Simulation summary

formula & space group & method & volume, as a learned potential alone relaxes it [Å³ per atom] & formation energy, as a learned potential alone relaxes it [eV per atom] & energy above rivals, as a learned potential alone relaxes it [meV per atom] \\
\hline
NaMnC$_3$N$_3$ & R$\bar{3}$ & a learned potential, which relaxed it where DFT didn't & 16.37 & 0.046 & 326 \\